With r2SCAN, Reuss's bound at 300 K, we obtain for Zr₂Rh₆B (#225) a bulk modulus in the Reuss approximation at room temperature from the r2SCAN meta-GGA of 228.1 GPa.
With r2SCAN+rVV10, we obtain for La2Ge3Te5Se5 (Pmn21) a V/N of 28.1 Å^3/atom.
Calculations on Lu₄HfGe₂O₁₂ (#8) with HSE yield a V/N of 11.8 Å^3/atom.
With r²SCAN, we obtain for Hg₃BeS₄ (#121) a V/N of 22.4 Å^3/atom.